ωB97M-V/SMD//B3LYP-D4 run on the aqueous cleavage of the Ge-Ge bond of GeH(OH)2-GeH3 (a cluster model of germanium) by water, 3 further explicit waters, in pure water, direct path with no adduct (remark: this method missed its lab check; ωB97M-V's barriers for Ge and SiGe are far above those from measured etch rates) finished: gas-phase electronic part of the Gibbs energy barrier at 25 °C = 115.2 kJ/mol, continuum solvation part of the Gibbs energy barrier at 25 °C = -2.2 kJ/mol, zero-point part of the Gibbs energy barrier at 25 °C = -11.9 kJ/mol, thermal enthalpy part of the Gibbs energy barrier at 25 °C = -2.9 kJ/mol, entropic (-TΔS) part of the Gibbs energy barrier at 25 °C = 49.2 kJ/mol
ωB97M-V/SMD//B3LYP-D4 run on reaction of Si(OSiH₃)₃–OSiH₃ (model compound for SiO₂) with HF and the H₃O⁺ ion that cleaves the Si–O linkage in water, 3 further explicit waters, etchant at 1 mol/L, its parts already together, associative path (remark: this method missed its lab check) finished: gas-phase electronic part of the Gibbs energy barrier at 25 °C = -1.9 kJ/mol, continuum solvation part of the Gibbs energy barrier at 25 °C = -5.8 kJ/mol, zero-point part of the Gibbs energy barrier at 25 °C = 14.2 kJ/mol, thermal enthalpy part of the Gibbs energy barrier at 25 °C = -3.9 kJ/mol, entropic (-TΔS) part of the Gibbs energy barrier at 25 °C = 71.4 kJ/mol
ωB97M-V/SMD//B3LYP-D4 run on the aqueous cleavage of the Si-N bond of Si(CH3)3-NHSiH3 (a cluster model of SiCN) by water (helped by H3PO4), 3 further explicit waters, etchant at 1 mol/L, direct path with no adduct (remark: this method missed its lab check; ωB97M-V's Si-N barriers are far below those from measured etch rates) finished: gas-phase electronic part of the Gibbs energy barrier at 25 °C = 29.0 kJ/mol, continuum solvation part of the Gibbs energy barrier at 25 °C = -40.0 kJ/mol, zero-point part of the Gibbs energy barrier at 25 °C = 5.0 kJ/mol, thermal enthalpy part of the Gibbs energy barrier at 25 °C = 0.9 kJ/mol, entropic (-TΔS) part of the Gibbs energy barrier at 25 °C = 53.1 kJ/mol
ωB97M-V/SMD//B3LYP-D4 run on Si–Si bond cleavage by water in the Si cluster model SiH₂(SiH₃)-SiH₃ in the aqueous phase, 3 further explicit waters, in pure water, direct path with no adduct (remark: this method missed its lab check) finished: gas-phase electronic part of the Gibbs energy barrier at 25 °C = 163.9 kJ/mol, continuum solvation part of the Gibbs energy barrier at 25 °C = -67.2 kJ/mol, zero-point part of the Gibbs energy barrier at 25 °C = -8.1 kJ/mol, thermal enthalpy part of the Gibbs energy barrier at 25 °C = -0.9 kJ/mol, entropic (-TΔS) part of the Gibbs energy barrier at 25 °C = 43.0 kJ/mol
ωB97M-V/SMD//B3LYP-D4 run on aqueous cleavage of the Si-O bond of SiH(SiH3)2-OH (a cluster model of silicon) by F⁻, 3 further explicit waters, etchant at 1 mol/L, associative path (remark: this method missed its lab check) finished: gas-phase electronic part of the Gibbs energy barrier at 25 °C = -22.7 kJ/mol, continuum solvation part of the Gibbs energy barrier at 25 °C = 47.7 kJ/mol, zero-point part of the Gibbs energy barrier at 25 °C = -0.1 kJ/mol, thermal enthalpy part of the Gibbs energy barrier at 25 °C = -4.1 kJ/mol, entropic (-TΔS) part of the Gibbs energy barrier at 25 °C = 62.7 kJ/mol
ωB97M-V/SMD//B3LYP-D4 run on the aqueous cleavage of the Si-Si bond of SiH(SiH3)2-SiH3 (a cluster model of silicon) by H3PO4, 3 further explicit waters, etchant at 1 mol/L, direct path with no adduct (remark: this method missed its lab check) finished: gas-phase electronic part of the Gibbs energy barrier at 25 °C = 54.9 kJ/mol, continuum solvation part of the Gibbs energy barrier at 25 °C = 33.5 kJ/mol, zero-point part of the Gibbs energy barrier at 25 °C = -1.4 kJ/mol, thermal enthalpy part of the Gibbs energy barrier at 25 °C = -3.1 kJ/mol, entropic (-TΔS) part of the Gibbs energy barrier at 25 °C = 62.4 kJ/mol
ωB97M-V/SMD//B3LYP-D4 run on the aqueous cleavage of the Si-N bond of SiCl(OH)2-NHSiH3 (a cluster model of nitride with leftover Cl) by acid hydrolysis with H3O⁺, 3 further explicit waters, etchant at 1 mol/L, associative path (remark: this method missed its lab check; ωB97M-V's Si-N barriers are far below those from measured etch rates) finished: gas-phase electronic part of the Gibbs energy barrier at 25 °C = -73.3 kJ/mol, continuum solvation part of the Gibbs energy barrier at 25 °C = 52.0 kJ/mol, zero-point part of the Gibbs energy barrier at 25 °C = 17.5 kJ/mol, thermal enthalpy part of the Gibbs energy barrier at 25 °C = -3.6 kJ/mol, entropic (-TΔS) part of the Gibbs energy barrier at 25 °C = 61.5 kJ/mol
ωB97M-V/SMD//B3LYP-D4 run on aqueous cleavage of the Sb-O bond of Sb(OH)2-OSb(OH)2 (a cluster model of the native oxide of a III-V compound of Sb) by OH⁻, 3 further explicit waters, etchant at 1 mol/L, associative path (remark: this method missed its lab check) finished: gas-phase electronic part of the Gibbs energy barrier at 25 °C = -121.3 kJ/mol, continuum solvation part of the Gibbs energy barrier at 25 °C = 76.2 kJ/mol, zero-point part of the Gibbs energy barrier at 25 °C = 13.3 kJ/mol, thermal enthalpy part of the Gibbs energy barrier at 25 °C = -2.5 kJ/mol, entropic (-TΔS) part of the Gibbs energy barrier at 25 °C = 60.5 kJ/mol
ωB97M-V/SMD//B3LYP-D4 run on NH₂O⁻-mediated Si–O bond scission in the SiO₂ model cluster SiF₃-OSi(OH)₃ in water, 3 further explicit waters, etchant at 1 mol/L, associative path (remark: this method missed its lab check) finished: gas-phase electronic part of the Gibbs energy barrier at 25 °C = 54.3 kJ/mol, continuum solvation part of the Gibbs energy barrier at 25 °C = 1.8 kJ/mol, zero-point part of the Gibbs energy barrier at 25 °C = -5.7 kJ/mol, thermal enthalpy part of the Gibbs energy barrier at 25 °C = -2.4 kJ/mol, entropic (-TΔS) part of the Gibbs energy barrier at 25 °C = 5.9 kJ/mol
ωB97M-V/SMD//B3LYP-D4 run on Ti-N bond-breaking reaction in wet etching of an oxidized titanium nitride surface (modeled as the cluster Ti(OH)₃-NH₂) by aqueous HCl, 3 further explicit waters, etchant at 1 mol/L, its parts already together, a path on which the metal first binds the new group (remark: this method missed its lab check; a lower path may exist; the metal has fewer neighbors than in many solids, so may react far more easily than its film; the metal may hold too few waters; ωB97M-V's barriers on metals are below measured ones) finished: gas-phase electronic part of the Gibbs energy barrier at 25 °C = 90.1 kJ/mol, continuum solvation part of the Gibbs energy barrier at 25 °C = 41.2 kJ/mol, zero-point part of the Gibbs energy barrier at 25 °C = -15.2 kJ/mol, thermal enthalpy part of the Gibbs energy barrier at 25 °C = -0.7 kJ/mol, entropic (-TΔS) part of the Gibbs energy barrier at 25 °C = 0.9 kJ/mol
ωB97M-V/SMD//B3LYP-D4 run on wet-chemical Si-H bond oxidation by aqueous H₂O₂ in a Si(SiH₃)(SnH₃)(OH)-H cluster representing SiGeSn, 3 further explicit waters, etchant at 1 mol/L, one-step oxidation (remark: this method missed its lab check; B3LYP-D4 and ωB97M-V disagree, so the saddle may be misplaced; a lower path may exist; probably too high, as this functional overestimates saddles with a long O-O bond) finished: gas-phase electronic part of the Gibbs energy barrier at 25 °C = 67.5 kJ/mol, continuum solvation part of the Gibbs energy barrier at 25 °C = 48.8 kJ/mol, zero-point part of the Gibbs energy barrier at 25 °C = -5.7 kJ/mol, thermal enthalpy part of the Gibbs energy barrier at 25 °C = 0.3 kJ/mol, entropic (-TΔS) part of the Gibbs energy barrier at 25 °C = 51.2 kJ/mol
ωB97M-V/SMD//B3LYP-D4 run on reaction of the silicon oxynitride model cluster Si(NHSiH₃)(OSiH₃)(OH)-OSiH₃ with HF in water to break the Si–O bond, 3 further explicit waters, etchant at 1 mol/L, associative path (remark: this method missed its lab check) finished: gas-phase electronic part of the Gibbs energy barrier at 25 °C = -1.7 kJ/mol, continuum solvation part of the Gibbs energy barrier at 25 °C = -9.2 kJ/mol, zero-point part of the Gibbs energy barrier at 25 °C = 9.4 kJ/mol, thermal enthalpy part of the Gibbs energy barrier at 25 °C = -2.5 kJ/mol, entropic (-TΔS) part of the Gibbs energy barrier at 25 °C = 59.3 kJ/mol